Computed values

Calculations on the point defect Pd_Al in w-aluminum nitride (charge +2, spin 1/2, about Cs symmetry, nucleus: Al with 4 N at 1.86 to 1.95 Å, 3.21 Å from the atom with the most spin, mean of 2 alike) with r2SCAN on HSE06 geometries (remark: the isotropic part lacks core polarization) yield an isotropic ²⁷Al HFCC of 8.94 MHz and a ²⁷Al anisotropic hyperfine constant b (A∥ = a + 2b) of 1.21 MHz.